When PbCr5Se8 (space group C2/m) is calculated with DFT (r2SCAN), the band centre from the Fermi level (filled shells, Se 4p) is -3.61 eV.